Calculated properties

DFT-r2SCAN run on amorphous indium-gallium oxide (1:1 In:Ga), In atom (bonded to 5 O; 3.79 Å from the defect) at an O vacancy holding one H (charge +1; as H on metal; the missing O was bonded to 1 In and 2 Ga; nearest metals Ga at 1.9 Å, Ga at 1.9 Å, In at 2.4 Å, In at 3.4 Å and Ga at 3.5 Å) (remark: not checked against measurements; a learned potential made the glass; without the cell's charged background, about 0.2 eV higher per unit of positive charge; with the core hole its sign may differ) finished: initial-state indium 1s core-electron binding energy minus its mean value in the film without defects = 0.15 eV, change in the atom's initial-state In 1s binding energy on introducing the defect = 0.10 eV
DFT-r2SCAN run on amorphous indium-gallium oxide (2:1 In:Ga), In atom (bonded to 5 O; to 4 O without the defect; 3.71 Å from the defect) at an O vacancy with one H 2.6 Å away (charge -1; as H on metal; the missing O was bonded to 2 In and 1 Ga; the metals nearest to the vacant site are In at 1.4 Å, In at 1.9 Å, Ga at 2.2 Å, In at 3.4 Å and In at 3.4 Å) (remark: not checked against measurements; a learned potential made the glass; metals trap two of the electrons, and in HSE06 such forms are almost never as stable as charge +1; without the cell's charged background, about 0.2 eV higher per unit of positive charge; with the core hole its sign may differ) finished: initial-state indium 1s core-electron binding energy minus its mean value in the film without defects = -0.32 eV, change in the atom's initial-state In 1s binding energy on introducing the defect = -0.46 eV
DFT-r2SCAN run on amorphous In-Ga oxide (In:Ga = 3:1), In atom (with a share of the trapped electrons; neighbours O at 2.13, 2.20, 2.22 and 2.37 Å; nearest metal In at 2.88 Å; 4.44 Å from the defect) at interstitial H (charge -1; as a hydroxyl; nearest metals In at 2.5 Å, Ga at 2.7 Å, In at 2.8 Å, In at 2.8 Å and In at 3.1 Å) (remark: not checked against measurements; a learned potential made the glass; metals trap two of the electrons, and in HSE06 such forms are almost never as stable as charge +1; without the cell's charged background, about 0.2 eV higher per unit of positive charge; with the core hole its sign may differ) finished: initial-state indium 1s core-electron binding energy minus its mean value in the film without defects = 0.04 eV, change in the atom's initial-state In 1s binding energy on introducing the defect = 0.30 eV
DFT-r2SCAN run on amorphous indium-zinc oxide (2:1 In:Zn), In atom (bonded to 5 O; 2.96 Å from the defect) at interstitial H (charge -1; as a hydroxyl; nearest metals Zn at 2.4 Å, In at 2.5 Å, Zn at 2.8 Å, Zn at 2.8 Å and Zn at 2.9 Å) (remark: not checked against measurements; a learned potential made the glass; it may ionize in a larger cell; metals trap two of the electrons, and in HSE06 such forms are almost never as stable as charge +1; includes a lasting rearrangement of the glass; without the cell's charged background, about 0.2 eV higher per unit of positive charge; with the core hole its sign may differ) finished: initial-state indium 1s core-electron binding energy minus its mean value in the film without defects = -0.10 eV, change in the atom's initial-state In 1s binding energy on introducing the defect = 0.23 eV